amorphous Al28Sr27Hf23Nb22 oxide by r2SCAN (remark: a learned potential made the glass) → static dielectric constant 14.6
amorphous Sn13Se87 by r2SCAN (remark: a learned potential made the glass) → static dielectric constant 9.38